First-principles data

Sr2PtPd3Ga4 [P-4m2], neutral Pt-on-Ga antisite (site 1 of 3), 30-atom cell, from the pure elements by r2SCAN meta-GGA → defect formation enthalpy ΔHf 0.29 eV
Sr2ZrMnO6 [Fm-3m] by r2SCAN+SOC (remark: not the ground state) → calculated bandgap energy 2.25 eV
WMo2Cr [P4mm] by PET-OMat-S (machine-learned potential) → mean atomic volume 14.9 Å³ per atom
ScMoO4F [C2/m, no. 12], neutral F_i, 28-atom simulation cell by DFT (PBEsol) → calculated largest energy gap near the Fermi level 2.793 eV